Calculated properties

gaseous MgH(NEtMe)⁻, doublet, anion of: (ethylmethylamido)hydridomagnesium by ωB97X-D3(BJ) -> net atomic charge of magnesium in the Hirshfeld scheme -0.10 e, partial charge (Hirshfeld) of the lone H on central Mg -0.32 e, Hirshfeld fragment charge q(NEtMe) -0.58 e, Hirshfeld atomic spin population of magnesium 0.84, Hirshfeld spin density on the terminal H of the central Mg atom 0.06, Hirshfeld ρ_spin(NEtMe) 0.10